First-principles data

| crystal | symmetry | case | theory | remark | result |
|---|---|---|---|---|---|
| monoclinic CrTi₂NbN₄ | Cm, #8 | moments aligned ↑↑↓ | PBEsol | - | N(E) within ~0.4 eV of E_F 0.481 states/eV per atom; spin polarization near the Fermi level 4.20 %; largest local spin magnetic moment μ_spin 1.818 Bohr magnetons; E − E(FM start) 73.42 meV per Cr atom |
| Pt4S5Te3 | Pm | - | LDA | - | N(E) within ~0.4 eV of E_F 0.296 states/eV per atom |
| Na6CrS4 | P63mc | - | SOGGA | - | N(E) within ~0.4 eV of E_F 0.361 states/eV per atom; spin polarization near the Fermi level 99.98 %; largest local spin magnetic moment μ_spin 3.363 Bohr magnetons |
| orthorhombic arsenic dioxide (AsO₂) | Pmna, #53 | at a pressure of 3 GPa | r2SCAN+D3(BJ) | - | N(E) within ~0.4 eV of E_F 0.019 states/eV per atom |
| tetragonal Ni₉AuSn₂ | P4/mmm, #123 | with the lattice vectors of Ni₉InSn₂ | PBEsol | - | N(E) within ~0.4 eV of E_F 1.248 states/eV per atom; spin polarization near the Fermi level -21.61 %; largest local spin magnetic moment μ_spin 0.343 Bohr magnetons |
| HfSnSe2Te2 | P3m1 | at 3 GPa | r2SCAN+D3(BJ) | - | N(E) within ~0.4 eV of E_F 0.221 states/eV per atom |
| orthorhombic NbV₃Ge₈ | Immm, #71 | - | SOGGA11 | - | N(E) within ~0.4 eV of E_F 0.460 states/eV per atom |
| monoclinic Nb₂MoS₈ | C2/m, #12 | - | r2SCAN | - | N(E) within ~0.4 eV of E_F 0.499 states/eV per atom |
| orthorhombic HfZrV₆Ge₄ | Amm2, #38 | under biaxial strain of -2.4% in the (001) plane | mBEEF | doubtful: the average over energy may be far from the value at the Fermi level itself, and can even change the other way | N(E) within ~0.4 eV of E_F 0.471 states/eV per atom |
| monoclinic WCr₁₀ | C2/m, #12 | under biaxial strain of -0.5% in the (010) plane | PBEsol | - | N(E) within ~0.4 eV of E_F 0.760 states/eV per atom; strain energy E_s 1.055 meV atom⁻¹; mean in-plane stress σ_∥ (positive = tensile) -3.022 GPa |
| In3AsSb2 | P-3m1 | -1.6% uniaxial strain along [0001] | r2SCAN | - | N(E) within ~0.4 eV of E_F 0.503 states/eV per atom; strain energy E_s 1.143 meV atom⁻¹; σ_uniaxial (tensile > 0) -0.829 GPa |
| cubic Mn₂₃C₆ | Fm3̄m, #225 | at a pressure of 6 GPa | GAM | - | N(E) within ~0.4 eV of E_F 1.211 states/eV per atom; spin polarization near the Fermi level 17.74 %; largest local spin magnetic moment μ_spin 2.127 Bohr magnetons |
| Ta6Pd7 | R-3m | on the lattice of Ta6Ni7 | LDA | - | N(E) within ~0.4 eV of E_F 0.782 states/eV per atom |
| tetragonal Hf₈Ru₃Pt | P4/mmm, #123 | - | LDA | - | N(E) within ~0.4 eV of E_F 0.927 states/eV per atom |
| trigonal ordered WSe₁.₆Te₀.₄ | P3m1, #156 | with the lattice vectors of Pt₅Se₈Te₂ | rMS-RPBEl | - | N(E) within ~0.4 eV of E_F 0.794 states/eV per atom |
| trigonal HfTiAsSb | P3m1, #156 | P3m1 atomic arrangement with 25% mixed pairs | PBEsol | - | N(E) within ~0.4 eV of E_F 0.564 states/eV per atom; ΔE relative to the P63mc configuration -69.25 meV atom⁻¹ |